Simulation summary

At the RPA+rSE@PBEsol//r2SCAN+rVV10 level, pyridine adsorbed on bare β-Si3N4(0001) (molecular adsorbate, areal density 0.67 nm⁻²) (remark: not checked against measurements; the surface is metastable, as it has a lower form) shows an adsorption energy (negative if bound) of -4.87 eV.

At the r2SCAN+rVV10//rev-vdW-DF2 level, Co(0001) with adsorbed CHCCHO (remark: the same calculation in rev-vdW-DF2 missed its lab check) shows an adsorption energy E_ads (negative = bound) of -3.74 eV and a reaction energy to form it from the gases CH4, H2O and H2 of 3.91 eV.

According to optB88-vdW//rev-vdW-DF2, CH3Cl adsorbed on Si-terminated tetragonal WSi2(112) (remark: the same calculation in rev-vdW-DF2 missed its lab check) has an adsorption energy E_ads (negative = bound) of -0.40 eV and a reaction energy to form it from the gases CH4, HCl and H2 of 0.43 eV.

According to CCSD(T)-corrected RPA+rSE//r2SCAN+rVV10, AlMe2Cl adsorbed on α-quartz SiO2(10-10) with 7.6 vicinal silanols per nm² (molecular adsorbate, areal density 0.76 nm⁻²) (remark: not checked against measurements; counts from the monomer, though the vapour can be largely dimers) has an adsorption energy (negative if bound) of -1.32 eV.

At the RPBE-D3//r2SCAN+rVV10 level, hexafluorobutadiene adsorbed on amorphous InGaZnO4 with 6.9 OH per nm² (molecular adsorbate, areal density 0.86 nm⁻²) (remark: not checked against measurements; electrons probably enter the slab's conduction band, so it's sensitive to the cell and method; a lower structure may have been missed; one small patch, and a learned potential made the glass; the surface is metastable, as it has a lower form; a bond of the surface opens) shows an adsorption energy (negative if bound) of -1.75 eV.

At the r2SCAN+rVV10 level, OH adsorbed on Mo(110), with half a layer of O in threefold hollows (2×1) (coverage 0.89 per nm², intact) (remark: not checked against measurements) shows an adsorption energy (negative if bound) of -4.28 eV.

According to RPBE//rev-vdW-DF2, N2 adsorbed on Al/Rh-terminated RhAl(110) (remark: the same calculation in rev-vdW-DF2 missed its lab check) has an adsorption energy E_ads (negative = bound) of -0.16 eV and an energy of formation from NH3(g) and H2(g) of 1.45 eV.

According to r2SCAN+rVV10//rev-vdW-DF2, Al(C2H5)2Cl adsorbed on θ-CuAl2(001) with Al termination (remark: the same calculation in rev-vdW-DF2 missed its lab check) has an adsorption energy E_ads (negative = bound) of -1.59 eV and a formation energy (reference phases: Al(s), CH4(g), HCl(g), H2(g)) of 0.42 eV.

According to r2SCAN+rVV10, monomeric trimethylaluminum on bare Nb(110) (molecular adsorbate, areal density 0.81 nm⁻²) (remark: this method missed its lab check; counts from the monomer, though the vapour can be largely dimers; at best metastable, as a reacted form is lower in r2SCAN+rVV10) has an adsorption energy (negative if bound) of -2.43 eV.

According to rev-vdW-DF2, Si(nPr)(OMe)3 adsorbed on TiN(111), with a full layer of O in the places of the next N, and H on one O in three (coverage 0.62 per nm², intact) (remark: not checked against measurements; an idealized termination) has an adsorption energy (negative if bound) of -1.06 eV.

At the rev-vdW-DF2//r2SCAN+rVV10 level, SiMe3Cl adsorbed on Si(100)-(2×1), with one OH and one H on each dimer, and every OH on the same side of the row (molecular adsorbate, areal density 0.85 nm⁻²) (remark: not checked against measurements) shows an adsorption energy (negative if bound) of -0.46 eV.

At the RPBE//rev-vdW-DF2 level, Ru(0001) with adsorbed CH2CHCHCO (remark: the same calculation in rev-vdW-DF2 missed its lab check) shows an adsorption energy E_ads (negative = bound) of -1.76 eV and a reaction energy to form it from the gases CH4, H2O and H2 of 4.96 eV.

According to optB88-vdW//rev-vdW-DF2, surface-bound SiH3F on silicon-terminated TaSi2(10-12) (remark: the same calculation in rev-vdW-DF2 missed its lab check; some starts fell apart, so it may be short-lived) has an adsorption energy E_ads (negative = bound) of -0.83 eV and a reaction energy to form it from the gases HF, SiH4 and H2 of -1.99 eV.

At the RPBE-D3//r2SCAN+rVV10 level, Ti(OMe)4 adsorbed on hydroxylated monoclinic HfO2(-111), with 2.3 terminal OH and 2.3 bridging OH per nm² (molecular adsorbate, areal density 0.76 nm⁻²) (remark: not checked against measurements; counts from the monomer, though the vapour can be largely dimers; a bond of the surface opens) shows an adsorption energy (negative if bound) of -2.78 eV.

According to RPBE//rev-vdW-DF2, (CH3)2NNH2 on N-precovered Rh(111) (6.0 N/nm²) (supercell area of 1.01 nm²) (remark: the same calculation in rev-vdW-DF2 missed its lab check on clean surfaces; the layer has a lower arrangement that the search missed) has an adsorption energy E_ads (negative = bound) of -0.38 eV and a change in adsorption energy relative to the clean surface (positive = weaker binding) of -0.02 eV.

According to r2SCAN+rVV10, atomic H adsorbed on hydroxylated bixbyite In2O3(111), with 3.4 bridging OH per nm² (coverage of 0.56 nm⁻²) (remark: not checked against measurements; a self-trapped state could be lower; the gap nearly closes, so it's sensitive to the cell and method) has an adsorption energy (negative if bound) of -2.90 eV and an Ead referenced to 0.5 H2 of -0.56 eV.

At the RPBE-D3//r2SCAN+rVV10 level, GaMe3 adsorbed on GaN(0001), with NH2 on three in four of the top Ga atoms and NH3 on the rest (molecular adsorbate, areal density 0.95 nm⁻²) (remark: not checked against measurements; the slab has an unscreened polarization field) shows an adsorption energy (negative if bound) of -0.68 eV.

According to r2SCAN+rVV10//rev-vdW-DF2, adsorbed CH3CH2NHCH3 on the Ni-terminated (100) surface of δ-Ni2Si (axis convention b < a < c) (remark: the same calculation in rev-vdW-DF2 missed its lab check) has an adsorption energy E_ads (negative = bound) of -1.76 eV and a reaction energy to form it from the gases CH4, NH3 and H2 of 0.97 eV.

According to r2SCAN+rVV10//rev-vdW-DF2, SiH4 adsorbed on Si-terminated CoSi2(111) precovered with 6.3 CH2CHCH2 per nm² (1.12 nm² cell) (remark: the same calculation in rev-vdW-DF2 missed its lab check on clean surfaces; the surface itself rearranges; the search may have missed a lower arrangement of the layer) has an adsorption energy E_ads (negative = bound) of -0.26 eV and a change in adsorption energy relative to the clean surface (positive = weaker binding) of -0.06 eV.

According to HSE06-D3//r2SCAN+rVV10, XeF2 on amorphous Al2O3 (7.2 F per nm²) (molecular adsorbate, areal density 0.90 nm⁻²) (remark: not checked against measurements; one small patch, and a learned potential made the glass; the surface is metastable, as it has a lower form; at best metastable, as a reacted form is lower in r2SCAN+rVV10) has an adsorption energy (negative if bound) of -1.33 eV.

At the rev-vdW-DF2 level, SiMe3(OMe) adsorbed on Ir(111), with a quarter layer of O in fcc hollows (2×2) (molecular adsorbate, areal density 0.98 nm⁻²) (remark: not checked against measurements; a bond of the surface opens) shows an adsorption energy (negative if bound) of -0.66 eV.

According to rev-vdW-DF2, Si(nPr)Cl3 adsorbed on bare RuO2(110) (molecular adsorbate, areal density 0.85 nm⁻²) (remark: the same calculation in r2SCAN+rVV10 missed its lab check; at best metastable, as a reacted form is lower in r2SCAN+rVV10) has an adsorption energy (negative if bound) of -1.37 eV.

At the RPBE//rev-vdW-DF2 level, SiHF3/MoSi2(10-11) (hexagonal phase, Si termination) (remark: the same calculation in rev-vdW-DF2 missed its lab check) shows an adsorption energy E_ads (negative = bound) of 0.07 eV and a reaction energy to form it from the gases HF, SiH4 and H2 of -3.45 eV.

At the r2SCAN+rVV10//rev-vdW-DF2 level, SiCl3OCH(CH2N(CH3)2)(CH3) adsorbed on Ni/Si-terminated NiSi(111) (remark: the same calculation in rev-vdW-DF2 missed its lab check) shows an adsorption energy E_ads (negative = bound) of -1.71 eV and a formation energy (against CH4(g), NH3(g), H2O(g), SiH4(g), HCl(g) and H2(g)) of -0.17 eV.

At the rev-vdW-DF2//r2SCAN+rVV10 level, RuCp2 adsorbed on bare Cu2O(111) (molecular adsorbate, areal density 0.81 nm⁻²) (remark: not checked against measurements) shows an adsorption energy (negative if bound) of -0.92 eV.

At the rev-vdW-DF2//r2SCAN+rVV10 level, InMe3 adsorbed on a free monolayer of WSe2 (molecular adsorbate, areal density 0.66 nm⁻²) (remark: not checked against measurements) shows an adsorption energy (negative if bound) of -0.50 eV.

According to r2SCAN+rVV10, SiMe2(NMe2)2 adsorbed on hydroxylated anatase TiO2(001), with 4.7 terminal OH per nm² (molecular adsorbate, areal density 0.78 nm⁻²) (remark: not checked against measurements; the real surface's reconstruction is left out; at best metastable, as a reacted form is lower in r2SCAN+rVV10) has an adsorption energy (negative if bound) of -0.97 eV.

At the rev-vdW-DF2 level, SiCl2(ads) on CoSi(100) with Co/Si termination (remark: this method missed its lab check) shows an adsorption energy E_ads (negative = bound) of -2.42 eV and a reaction energy to form it from the gases HCl, SiH4 and H2 of -2.62 eV.

At the r2SCAN+rVV10//rev-vdW-DF2 level, AlH2I on Al-terminated gamma-TiAl(110) (remark: the same calculation in rev-vdW-DF2 missed its lab check; a bond is so stretched that an adsorbate may be little more than its pieces; the slab's lower magnetic state isn't used) shows an adsorption energy E_ads (negative = bound) of -2.50 eV and a formation energy w.r.t. Al(s) + HI(g) + H2(g) of -2.49 eV.

At the rev-vdW-DF2//r2SCAN+rVV10 level, HNMe2 adsorbed on hydroxylated rutile SnO2(110), with 4.7 terminal OH and 4.7 bridging OH per nm² (molecular adsorbate, areal density 0.78 nm⁻²) (remark: not checked against measurements; depends on the slab's thickness) shows an adsorption energy (negative if bound) of -0.71 eV.

At the vdW-DF2 level, SiH3(NMe2) adsorbed on bare cubic TaN(100), distorted (molecular adsorbate, areal density 0.65 nm⁻²) (remark: the same calculation in r2SCAN+rVV10 missed its lab check; the thin slab distorts; the surface is metastable, as it has a lower form) shows an adsorption energy (negative if bound) of -1.20 eV.

At the HSE06-D3//r2SCAN+rVV10 level, ZrCl4 on a Ge(100)-(2×1) slab whose dimer atoms each carry one H (molecular adsorbate, areal density 0.78 nm⁻²) (remark: not checked against measurements) shows an adsorption energy (negative if bound) of -0.82 eV.